With ωB97M-V//ωB97X-D3(BJ), we obtain for gas-phase fragmentation of the OCH2CF3⁻ anion to CF3CH2⁻ and atomic oxygen (parent molecule: 2,2,2-trifluoroethoxyl radical) (remark: not checked against measurements) a fragmentation energy at 0 K of 4.92 eV.